When thermal Ir ALD on Ir(100) (Ir(acac)3 + H2O) (doses: 10 Pa for 2 s then 100 Pa for 10 s, with 5 s purges, acac: acetylacetonate) is calculated with a mean-field microkinetic model on optB88-vdW//rev-vdW-DF2 (worse than guessing on published processes) (remark: this model missed its lab check; the model has no sink for the precursor's carbon, so any that stays limits growth; saturation is unsure, as dense layers rebuild the surface), the lowest temperature of the ALD window (scanned from 50 to 400 °C) is 150 °C.
We ran a mean-field microkinetic model on r2SCAN+rVV10//rev-vdW-DF2 (worse than guessing on published processes) on thermal ALD of CoSi2 on Si-terminated CoSi2(111) from Co(Me-amd)2, then SiH4, then H2 (doses: 10 Pa for 2 s then 100 Pa for 10 s then 100 Pa for 10 s, with 5 s purges, Me-amd: N,N'-dimethylacetamidinate) (remark: this model missed its lab check; growth from the precursor alone may be false; the precursor already loosens a ligand as it lands; the model has no sink for the precursor's carbon, so any that stays limits growth; the precursor may be bound too weakly, as this method favours another spin; a dose's limit may be the assumed depth at some temperatures) and found that its lowest temperature of the ALD window (scanned from 50 to 400 °C) is 150 °C.